1. tellurium (space group No. 4): HSE06+D3(BJ) (remark: doubtful: it includes the strain energy of another functional's geometry) relative total energy (P41 phase taken as zero) 40.18 meV per atom